Computed values

Task: estimate the RPBE result for diffusion of the pair of substitutional Ag and a vacancy on Ru sites along the Σ5 (310)[001] symmetric tilt grain boundary in CsCl-type RuAl (remark: not checked against measurements).
Answer: defect segregation energy with respect to bulk RuAl (negative = bound) -1.34 eV